r2SCAN+rVV10 run on Ti:Hf0.5Zr0.5O2 in the antipolar Pbca phase, 12.5 cation% Ti, clamped to the polar phase's (111) plane at -2% biaxial strain, in its own lowest orientation, one quasi-random Hf14Zr14Ti4O64 cell (remark: not checked against measurements) finished: energy above the polar Pca2_1 film = -19.4 meV per formula unit
optB86b-vdW on r2SCAN geometries run on zirconium carbide (Fm-3m), In_i (remark: not checked against measurements; it pushes an atom of C off its site) finished: solution energy of In relative to bulk In = 8.34 eV
RPBE//rev-vdW-DF2 run on the reaction CH3* → CH2* + H* on Si-terminated Mo3Si(110) precovered with 7.4 CH3 per nm², 1.35 nm² cell (remark: the layer has a lower arrangement that the search missed; the barrier may be too high, as the path starts above the reactants' lowest state) finished: forward activation barrier from the adsorbed reactant = 1.13 eV, ΔE_TS relative to the clean surface (gas-phase reference for both) = 1.30 eV
DD-PBE0 run on an O vacancy holding one H in amorphous In-Sb oxide (In:Sb = 5:1), Fermi level at the conduction band minimum, against ½O2 and ½H2 (remark: a learned potential made the glass; not checked against measurements; some of its traps are shallow in r2SCAN, and may ionise in a larger cell) finished: standard deviation of the site-dependent formation energy for the charge state q = -1 = 0.24 eV
r²SCAN run on rhombohedral LaAlO3 (R-3c), Cu on Al's site, net spin 2 μB at charge 0 and 1 μB at charge -1 (remark: such barriers missed their lab check, and real ones can be far lower) finished: nonradiative electron capture barrier in the Marcus approximation, charge state 0 before capture = 0.77 eV, classical hole trapping barrier from configuration-coordinate potential energy curves, defect charge -1 before capture = 0.24 eV, Marcus barrier for hole capture in charge state -1 = 0.17 eV
RPBE run on a single Ni adatom at a B step (with a triangular microfacet) of Al(111) (remark: the same calculation in r2SCAN+rVV10 missed its lab check on barriers; the adatom is metastable, as it's lower once it enters or rearranges the surface) finished: upper-terrace surface diffusion activation energy, hop mechanism = 0.132 eV, hop barrier for an adatom attached at the step's foot, moving along the step = 0.477 eV, hopping barrier for interlayer transport down the step, measured from the upper-edge site = 0.404 eV, Ehrlich-Schwoebel (ES) barrier, hopping mechanism, as descent saddle minus terrace saddle = 0.307 eV, energy barrier for an adatom at the upper step edge to descend by exchange with a step-edge atom = 0.025 eV, E_ES (exchange), descent saddle relative to terrace saddle = -0.071 eV
one-shot HSE06 on r2SCAN+rVV10 orbitals and geometries run on a free-standing (001) film of 6 cation layers cut from polar orthorhombic (Pca21) HfO2, polar axis c, with 1 H2O taken up on each face per 26 Å² cell, faces named by its polarization as cut (remark: the same calculation in r2SCAN+rVV10 missed its lab check; the film left that phase as it relaxed, and what it became depends on the search; rough, as the bare film leaves this phase) finished: energy of adsorption on the initially bare film, per H2O (negative when energetically favoured) = -1.582 eV
B2GP-PLYP-D3(BJ)//ωB97X-D3(BJ) run on gas-phase dissociative electron attachment e⁻ + TiCl3(hmds) → TiCl2(hmds)⁻ + Cl, hmds: bis(trimethylsilyl)amido (remark: not checked against measurements) finished: thermochemical threshold at 0 K = 2.80 eV
TASK run on Se vacancy with added 2 F near the interface of amorphous Al2O3 on monolayer WSe2, 1.6 Å into the monolayer WSe2 from interface 1 (remark: one site in one model; shallow levels aren't counted; includes a wider rearrangement of the stack) finished: energetically favored charge state with E_F at the top of the valence band of monolayer WSe2 = 0.00 e, most stable charge state for E_F at the CBM of single-layer WSe2 = -1 e
r2SCAN ΔSCF on HSE06 geometries run on a-Al2O3-coated a-SiO2, O atom (bonded to 3 Al at 1.75 to 2.00 Å; 2.4 Å from the defect's centre; 3.0 Å into the amorphous Al2O3 from the interface) at an O vacancy with added 2 H (charge +4; 1.4 Å into the amorphous Al2O3 from the interface) in a stack (remark: atoms' shifts narrowly missed their lab check; one small model of the interface; includes a wider rearrangement of the stack; an unsure alignment; the passivant doesn't stay bonded at the defect) finished: E_B − ⟨E_B⟩ for O 1s (average taken inside the amorphous Al2O3 without the defect) = 1.77 eV
harmonic transition-state theory on rev-vdW-DF2 run on conversion of surface-bound AlH(N(CH3)3) to surface-bound Al(N(CH3)3) plus one H adatom on the aluminum/ruthenium-terminated (110) face of RuAl (remark: this method missed its lab check on barriers) finished: log10 of the rate constant of the forward reaction in s⁻¹ at 200 °C = 12.9, log10 of the rate constant of the forward reaction in s⁻¹ at 300 °C = 13.0, log10 of the rate constant of the forward reaction in s⁻¹ at 400 °C = 13.1, log10 of the reverse rate constant in s⁻¹ at 300 °C, per site at unit coverages = 13.1
RPBE on rescaled rev-vdW-DF2 geometries run on interstitial N in the Ru(10-11) subsurface, the most weakly bound atom of an adsorbed layer of 10.6 N atoms/nm² (7 per cell), with the others left on the surface, most stable site up to 2.15 Å deep (remark: the same calculation in rev-vdW-DF2 missed its lab check on pure metals; reference state: metastable, as a structure with two adatoms bonded lies lower) finished: energy relative to the adsorbed state N* = 0.17 eV